Compound & Space group & System & Functional & Remark & me* [m0] \\
\hline
W2TeO9 & Cmmm, orthorhombic & +1.5% shear strain between [100] and [001] & LDA & doubtful & 0.24 \\
strontium zirconium titanium oxide Sr3ZrTi2O9 & P4/mmm, tetragonal & - & r2SCAN & - & 0.69 \\
zirconium titanium oxide ZrTi3O8 & C222, orthorhombic & - & PBEsol & - & 0.66 \\
WSSe & - & 2D sheet, -1% biaxial strain in its plane & GFN1-xTB (tight binding) & doubtful & 0.75 \\
SnSi4C5 & P3m1 & +1.5% biaxial strain in the (0001) plane & GFN1-xTB (tight binding) & - & 0.59 \\
hafnium tungsten oxide HfWO5 & Pmc21, orthorhombic & - & PBEsol & doubtful & 0.94 \\
Pb3SO6 & Cmcm, orthorhombic & - & rVV10 & - & 0.75 \\
Al3B5N8 & Pmm2 & - & rev-vdW-DF2 & - & 0.68 \\
Ta3NbN4O4 & Cm & -3% biaxial strain in the (100) plane, other dimensions held & r2SCAN & doubtful & 0.80 \\
indium gallium aluminum selenide InGaAl2Se6 & R3, rhombohedral & +1.12% shear strain between [0001] and [1-100] & PBEsol & doubtful: the gap is so narrow that the bands may be inverted & 0.05 \\
SnSiO4 & P21, monoclinic & on the lattice of GeSiO4 & PBE & - & 0.48 \\
Pb2SSe & P-3m1, trigonal & - & LDA & - & 0.23 \\
GeBi2Te4 & - & sheet & PBEsol & - & 0.10 \\
LaScBr4Cl2 & Pm & +1.5% uniaxial strain along [001], other dimensions held & r2SCAN & doubtful & 1.99 \\
tungsten molybdenum oxide W2MoO9 & Cmmm, orthorhombic & - & PBE & doubtful: the gap is so narrow that the bands may be inverted & 0.24 \\
mercury zinc selenide HgZn5Se6 & Pm, monoclinic & +2% biaxial strain in the (001) plane, other dimensions held & LDA & - & 0.05 \\